Calculated properties

an O vacancy with added F near the interface of Al2O3 on In-terminated InP(001), 0.1 Å into the amorphous Al2O3 from interface 1, the upper cation-terminated (001) face of InP against Al2O3 by HSE06 (remark: one site in one model; includes a wider rearrangement of the stack; not checked against measurements) → passivation reaction energy (negative if exothermic) exchanging atoms with F2 molecules (Fermi level at mid-gap of InP) -5.60 eV, passivation reaction energy (negative if exothermic) from HF, releasing 1/2 H2 (Fermi level at mid-gap of InP) -2.69 eV
defect complex V_O + 2 F near the heterointerface of a monoclinic HfO₂(001) film on amorphous SiO₂, 0.8 Å into the monoclinic HfO2 from interface 2 by HISS (remark: one site in one model; a lower state of another sort isn't counted; not checked against measurements) → passivation reaction energy (negative if exothermic) exchanging atoms with F2 molecules (Fermi level at mid-gap of monoclinic HfO2) -9.27 eV, passivation reaction energy (negative if exothermic) from 2 HF, releasing H2 (Fermi level at mid-gap of monoclinic HfO2) -3.19 eV